First-principles data

Task: estimate the PBE+D3 result for a neutral S vacancy (V_S) (2-fold site) in Sb2S3 (antimony trisulfide) [C2/m] (Sb-rich limit, 30-atom supercell) (remark: doubtful: it includes the strain energy of another functional's geometry).
Answer: ΔE_f 1.0 eV